Simulation summary

Within r2SCAN with HSE06 band edges, N on S's site in SrCa5S6 in C2/m (site 8j at 0.24 0.33 0.75) is found to have a zero-phonon line (ZPL) for electron capture at q = 0 of 1.99 eV, a dFC (electron capture, initial charge state 0) of 0.78 eV, a mean phonon energy ħω for electron capture at q = 0 of 27 meV, a HR factor S, lower limit (e⁻ capture, charge state 0) of 29.4, a configuration-coordinate crossing-point barrier for electron capture by the 0 charge state of 0.46 eV and a luminescence peak if a centre of charge 0 captures an electron radiatively of 1.20 eV.
Within r2SCAN+rVV10 with HSE06 band edges, a vacant Cu site in CuHgSeBr in Pmma (remark: further charges may be stable) is found to have an unpaired electron number in the q = 0 state of 1 and an unpaired electron number in the q = -1 state of 0.00.
Within r2SCAN, a (10-11)-oriented surface of dichromium tritelluride (Cr2Te3) in P-31c (top layer Te, then Cr) is found to have a mean specific surface energy of 0.64 J m⁻² and an isotropic part of the mean tensile surface stress of 0.2 N/m.
Within r2SCAN+rVV10 with HSE06 band edges, a Cl atom occupying a S lattice site in Pt2SnS6 in C2/m (on the 4i (0.33, 0, 0.9) site) (remark: further charges may be stable) is found to have an unpaired electron number in the q = +1 state of 0.00 and an unpaired electron number in the q = 0 state of 1.
Within r2SCAN, a (111)-oriented surface of Heusler Ni2NbAl (top layer a half-occupied layer of Al, then Ni) is found to have a surface relaxation Δz of the outer Al atoms (relative to the slab center, outward positive) of -0.24 Å.
The (112) surface of La2Ni4GaP3 in P-4m2 (ending in NiP over La2Ni2GaP) was studied in r2SCAN, where its surface energy σ equals 1.08 J m⁻².
Within r2SCAN, a neutral O vacancy in Cu6ZnO8 in Fm-3m (O-rich) is found to have a ΔEf without atomic relaxation of 2.54 eV and a total magnetic moment change ΔM of -0.7 μ_B.
Within r2SCAN with HSE06 band edges, a Li atom occupying a Sr lattice site in Sr7GeN6 in Pbcn (Wyckoff position 8d at (0.04, 0.24, 0.52)) (remark: further charges may be stable) is found to have a zero-phonon line (ZPL) for electron capture at q = 0 of 1.67 eV, a dFC (electron capture, initial charge state 0) of 0.41 eV, a mean phonon energy ħω for electron capture at q = 0 of 44 meV, a HR factor S, lower limit (e⁻ capture, charge state 0) of 9.3, a configuration-coordinate crossing-point barrier for electron capture by the 0 charge state of 0.99 eV and a luminescence peak if a centre of charge 0 captures an electron radiatively of 1.27 eV.